Calculated properties

Formula  Space group  System  Method  γ_surf [J m-2]
Tl2SeBr6  I4/m  (301) surface  DFT-r2SCAN  0.09
delafossite CuRhO2  R-3m  (01-12) surface  r2SCAN+U  1.18
Sr3Pd2P3  Cmcm  (010) surface  DFT-r2SCAN  0.71
PrNHCl(201) surface  Pnma  -  r2SCAN+rVV10  0.53